## TaP [I4₁md], unsupported Ø 0.92 nm nanowire with [110] axial orientation, made, 20-atom Ta₁₀P₁₀ repeat unit
RPBE on rescaled r2SCAN geometries results
density of states at the Fermi level: 0.463 states/(eV atom)

## gaseous Mn(MeCp)(CO)2⁺, quartet, cation of: dicarbonyl(methylcyclopentadienyl)manganese
ωB97X-D3(BJ) results
net Hirshfeld charge on the Mn atom: 0.28 e
net Hirshfeld charge on the C₅H₄Me ligand: 0.35 e
net Hirshfeld charge of each carbonyl (CO) ligand: 0.19 e
Mn Hirshfeld spin population: 2.90
Hirshfeld ρ_spin(MeCp): 0.02
Hirshfeld spin population ρ_s of each carbonyl: 0.04